DFT results

Formula & Symmetry & Case & Functional & me* [m_0] \\
\hline
CdS3Se3Zn5 & Cm & - & LDA & 0.12 \\
Ge2Hg3MgSe8 & C2 & +1.6% biaxial strain in the (001) plane, other dimensions held & PBE & 0.09 \\
Ba2O6PbZr & Fm-3m & -1.5% biaxial strain in the (111) plane & PBE & 0.37 \\
BiCl9K3Sb & P3m1 & - & PBEsol & 0.91 \\